formula; case; method; remark; core-level Cu 2p3/2 binding energy (from the Fermi level, calibrated to one measured line) [eV]; core-level Cu 2p3/2 binding-energy shift (relative to the substrate's own line) [eV]
adsorbate-free Cu (111) facet; "surface Cu atom (bonded to 9 Cu, and to I of the adsorbate; level with the adsorbate-free surface's top heavy atom; one of 5 alike) beside intact adsorbed HfI4, coverage 1.14 × 10¹⁴ cm⁻²"; RPBE ΔSCF on r2SCAN+rVV10 geometries; its lab check passed, but had no case like this; 932.68; -0.13